- Pt2Mo-type VNi$_2$ (Immm): HSE06 hybrid DFT E$_f$ -0.14 eV per atom
- AlPSe4 (I-4): GGA-PBEsol static k value 10.0
- orthorhombic Co2 Nb1 Si2 (Fmmm): BLYP density of states within about 0.4 eV of the Fermi energy 0.682 states/eV per atom
- chalcopyrite ZnSnN2 (I-42d): PBEsol+SOC (remark: without LO-TO splitting) highest phonon wavenumber at q = 0 (without LO–TO splitting) 640 cm⁻¹